Computed values

With r2SCAN meta-GGA, we obtain for V9CN8 in P-6m2 (spin-orbit: if heavy) a phonon-limited resistivity at 300 K along the most conductive direction (r2SCAN, with any spin-orbit correction) of 23.09 micro-ohm cm, a ρ<sub>max</sub>/ρ<sub>min</sub> over directions (r2SCAN, SOC-corrected where applicable) of 1.40, a ρ<sub>ph</sub>(77 K) from Ziman's formula (r2SCAN, with any SOC correction) of 0.66 micro-ohm cm, a relative temperature coefficient of the electron-phonon resistivity, d(ln ρ)/dT, at 300 K of 0.554 % per K, a r2SCAN Drude scattering time τ of electrons at 300 K, including any SOC correction of 25.5 fs and an unscreened free-carrier plasma energy (r2SCAN meta-GGA, any SOC correction included) of 2.74 eV.
With r2SCAN meta-GGA, we obtain for NaCa<sub>2</sub>C<sub>6</sub>S<sub>2</sub> in R3m (spin-orbit: if heavy) a phonon-limited resistivity at 300 K along the most conductive direction (r2SCAN, with any spin-orbit correction) of 6.81 micro-ohm cm, a ρ<sub>max</sub>/ρ<sub>min</sub> over directions (r2SCAN, SOC-corrected where applicable) of 538.30, a resistivity due to phonon scattering at 77 K, calculated with Ziman's formula of 0.69 micro-ohm cm, a r2SCAN phonon-limited temperature coefficient of resistivity α at 300 K with any correction for spin-orbit coupling of 0.685 % per K, a r2SCAN Drude scattering time τ of electrons at 300 K, including any SOC correction of 40.6 fs and an unscreened free-carrier plasma energy (r2SCAN meta-GGA, any SOC correction included) of 3.44 eV.
With r2SCAN meta-GGA, we obtain for Sc<sub>2</sub>MgB<sub>6</sub> in Pmma a phonon-limited resistivity at 300 K along the most conductive direction (r2SCAN, with any spin-orbit correction) of 10.31 micro-ohm cm.
With r2SCAN meta-GGA, we obtain for Zr<sub>3</sub>RuC in P4/mmm (spin-orbit: if heavy) a phonon-limited resistivity at 300 K along the most conductive direction (r2SCAN, with any spin-orbit correction) of 46.89 micro-ohm cm, a ρ<sub>max</sub>/ρ<sub>min</sub> over directions (r2SCAN, SOC-corrected where applicable) of 1.22, a ρ<sub>ph</sub>(77 K) from Ziman's formula (r2SCAN, with any SOC correction) of 5.63 micro-ohm cm, a r2SCAN phonon-limited temperature coefficient of resistivity α at 300 K with any correction for spin-orbit coupling of 0.410 % per K, a r2SCAN Drude scattering time τ of electrons at 300 K, including any SOC correction of 7.4 fs and an unscreened free-carrier plasma energy (r2SCAN meta-GGA, any SOC correction included) of 3.64 eV.
With r2SCAN meta-GGA, we obtain for Be<sub>12</sub>BC<sub>5</sub> in P4/mmm a phonon-limited resistivity at 300 K along the most conductive direction (r2SCAN, with any spin-orbit correction) of 23.94 micro-ohm cm.
With r2SCAN meta-GGA, we obtain for ZrTiN<sub>2</sub> in R-3m (spin-orbit: if heavy) a phonon-limited resistivity at 300 K along the most conductive direction (r2SCAN, with any spin-orbit correction) of 19.06 micro-ohm cm, a ρ<sub>max</sub>/ρ<sub>min</sub> over directions (r2SCAN, SOC-corrected where applicable) of 1.06, a ρ<sub>ph</sub>(77 K) from Ziman's formula (r2SCAN, with any SOC correction) of 1.81 micro-ohm cm, a r2SCAN phonon-limited temperature coefficient of resistivity α at 300 K with any correction for spin-orbit coupling of 0.421 % per K, a r2SCAN Drude scattering time τ of electrons at 300 K, including any SOC correction of 4.4 fs and an unscreened free-carrier plasma energy (r2SCAN meta-GGA, any SOC correction included) of 7.46 eV.
With r2SCAN meta-GGA, we obtain for ScZrN<sub>2</sub> in R-3m (spin-orbit: if heavy) a phonon-limited resistivity at 300 K along the most conductive direction (r2SCAN, with any spin-orbit correction) of 13.16 micro-ohm cm, a ρ<sub>max</sub>/ρ<sub>min</sub> over directions (r2SCAN, SOC-corrected where applicable) of 1.07, a ρ<sub>ph</sub>(77 K) from Ziman's formula (r2SCAN, with any SOC correction) of 0.74 micro-ohm cm, a r2SCAN phonon-limited temperature coefficient of resistivity α at 300 K with any correction for spin-orbit coupling of 0.475 % per K, a r2SCAN Drude scattering time τ of electrons at 300 K, including any SOC correction of 8.5 fs and an unscreened free-carrier plasma energy (r2SCAN meta-GGA, any SOC correction included) of 6.55 eV.
With r2SCAN meta-GGA, we obtain for Ti4In2CN in P-3m1 (spin-orbit: if heavy) a phonon-limited resistivity at 300 K along the most conductive direction (r2SCAN, with any spin-orbit correction) of 20.49 micro-ohm cm, a ρ<sub>max</sub>/ρ<sub>min</sub> over directions (r2SCAN, SOC-corrected where applicable) of 2.43, a ρ<sub>ph</sub>(77 K) from Ziman's formula (r2SCAN, with any SOC correction) of 2.14 micro-ohm cm, a r2SCAN phonon-limited temperature coefficient of resistivity α at 300 K with any correction for spin-orbit coupling of 0.424 % per K, a r2SCAN Drude scattering time τ of electrons at 300 K, including any SOC correction of 20.0 fs and an unscreened free-carrier plasma energy (r2SCAN meta-GGA, any SOC correction included) of 3.10 eV.
Calculations on ZrTiCN in R3m (spin-orbit: if heavy) with r2SCAN meta-GGA yield a phonon-limited resistivity at 300 K along the most conductive direction (r2SCAN, with any spin-orbit correction) of 14.53 micro-ohm cm, a ρ<sub>max</sub>/ρ<sub>min</sub> over directions (r2SCAN, SOC-corrected where applicable) of 1.09, a ρ<sub>ph</sub>(77 K) from Ziman's formula (r2SCAN, with any SOC correction) of 0.98 micro-ohm cm, a relative temperature coefficient of the electron-phonon resistivity, d(ln ρ)/dT, at 300 K of 0.472 % per K, a r2SCAN Drude scattering time τ of electrons at 300 K, including any SOC correction of 8.5 fs and an unscreened free-carrier plasma energy (r2SCAN meta-GGA, any SOC correction included) of 6.09 eV.
Calculations on Ti<sub>2</sub>NbB<sub>6</sub> in P6/mmm (spin-orbit: if heavy) with r2SCAN meta-GGA yield a phonon-limited resistivity at 300 K along the most conductive direction (r2SCAN, with any spin-orbit correction) of 5.53 micro-ohm cm, a ρ<sub>max</sub>/ρ<sub>min</sub> over directions (r2SCAN, SOC-corrected where applicable) of 1.01, a resistivity due to phonon scattering at 77 K, calculated with Ziman's formula of 0.21 micro-ohm cm, a r2SCAN phonon-limited temperature coefficient of resistivity α at 300 K with any correction for spin-orbit coupling of 0.521 % per K, a r2SCAN Drude scattering time τ of electrons at 300 K, including any SOC correction of 22.6 fs and an unscreened free-carrier plasma energy (r2SCAN meta-GGA, any SOC correction included) of 6.24 eV.
With r2SCAN meta-GGA, we obtain for Mg<sub>2</sub>BeB<sub>3</sub>CN in P3m1 (spin-orbit: if heavy) a phonon-limited resistivity at 300 K along the most conductive direction (r2SCAN, with any spin-orbit correction) of 28.48 micro-ohm cm, a ρ<sub>max</sub>/ρ<sub>min</sub> over directions (r2SCAN, SOC-corrected where applicable) of 4.23, a ρ<sub>ph</sub>(77 K) from Ziman's formula (r2SCAN, with any SOC correction) of 1.08 micro-ohm cm, a relative temperature coefficient of the electron-phonon resistivity, d(ln ρ)/dT, at 300 K of 0.618 % per K, a r2SCAN Drude scattering time τ of electrons at 300 K, including any SOC correction of 12.1 fs and an unscreened free-carrier plasma energy (r2SCAN meta-GGA, any SOC correction included) of 3.25 eV.
Calculations on Mg<sub>3</sub>B<sub>5</sub>C in P-62m with r2SCAN meta-GGA yield a phonon-limited resistivity at 300 K along the most conductive direction (r2SCAN, with any spin-orbit correction) of 4.47 micro-ohm cm.